Pbcn SnO₂ (110) slab model (α-PbO₂ prototype, 2 cation layers, no substrate), 4.7 x 5.7 x 5.2 Å reference cell for hkl, uncovered surfaces / r2SCAN+rVV10 (remark: not checked against measurements) / surface excess stress parallel to the cell edge of length 5.23 Å (positive values indicate tension): -2.31 N/m / surface stress component perpendicular to the 5.23 Å axis (positive in tension): -1.23 N/m / absolute in-plane shear surface stress parallel to the 5.23 Å cell edge: 0.00 N/m